Simulation summary

Calculations on the solution-phase equilibrium [Fe(C5H7O2)(H2O)4]⁺ ⇄ [Fe(C5H7O2)(OH)(H2O)2] + H⁺ + H2O (solvent: water) (ligand, in any protonation state: acetylacetonate) with r²SCAN-D4/SMD//B3LYP-D4 with no outer waters and a literature proton hydration energy (remark: the same calculation in ωB97M-V/SMD missed its lab check; the method's mean absolute error on like measurements is 4.0 log units) yield a pKa at 25 °C of 10.9.

Calculations on GaAs (F-43m) with B on 3.12% of the Ga sites (6.9×10²⁰ cm⁻³) (periodic array of neutral dopants, at the undoped r2SCAN lattice, no spin-orbit coupling) with r2SCAN meta-GGA (remark: not checked against measurements) yield a number of free carriers per dopant in the host's bands of 0.00.

Calculations on the band of the O-H stretch of weakly hydrogen-bonded OH bonded to two Al (the higher in wavenumber of 2 such; 2 modes per cell) at the reacting site after the step Ru(chd)(CO)3 → Ru(chd)(CO)2* + CO (chd = 1,3-cyclohexadiene) on surface-hydroxylated α-Al2O3(0001) with bridge-bonded OH at an areal density of 15.3 nm⁻² (simulation cell of 1.4 nm²) with GGA-PBEsol (remark: such values missed their lab check in r2SCAN+rVV10; the product may have lower forms) yield a harmonic wavenumber (intensity-weighted mean) of 3715 cm-1.

Calculations on Ta(110)-supported Re5 cluster (lowest-energy non-flat-lying structure) with r²SCAN+rVV10 yield a shortest Re-Re distance within the cluster of 2.38 Å, a shortest distance to a surface Ta atom of 2.49 Å, a net Bader charge on the cluster of -2.44 e, a net Hirshfeld spin moment on the cluster of 0.7 μB and an adhesion energy against the free cluster frozen in this shape (positive if bound) of 19.83 eV.

With r²SCAN+rVV10 on rescaled rev-vdW-DF2 geometries, we obtain for Sc in place of one Si atom 0.6 Å below the Ni-terminated δ-Ni2Si(100) surface (axes b < a < c) (remark: the same calculation in rev-vdW-DF2 missed its lab check on pure metals; the clean slab may be magnetic) a substitution energy (Sc taken from solid Sc, Si returned to solid Si) of 0.85 eV.

Calculations on the reaction Ru(C6H6)(chd)* → Ru(C6H6)* + chd* on Ru(10-15) precovered with 11.8 H per nm² (1.69 nm² cell, chd: 1,3-cyclohexadiene) with RPBE//rev-vdW-DF2 (remark: DFT didn't follow the whole path) yield an energy of the transition state relative to the gas-phase reactant of 0.84 eV and an energy of the transition state less that on the clean surface, both relative to the gas of 1.48 eV.

With optB88-vdW//rev-vdW-DF2, we obtain for SiH3Cl* dissociation into SiH3* and Cl* on the Si-terminated (112) surface of tetragonal WSi2 with 16.9 preadsorbed F atoms per nm² (A = 1.24 nm²) (remark: the same calculation in rev-vdW-DF2 missed its lab check on clean surfaces' barriers; the layer has a lower arrangement that the search missed; the surface itself rearranges; the layer rearranges into a higher form than its reference, and a lower one may exist; may include a further rebuilding of the surface; it binds differently on the clean surface) an energy of the transition state less that on the clean surface, both relative to the gas of 3.74 eV.

Calculations on the band of the Si-H stretch of SiH bonded to Ge and two Si (one mode per cell) beside the reacting site before the step B2H6(g) → BH3* + BH3(g) (at two bonded surface atoms (bare Ge and bare Ge)) on Si(110) with adsorbed H covering the rest of the surface (simulation cell of 1.3 nm²) with GGA-PBEsol yield a mean length of the stretching bonds of 1.513 Å.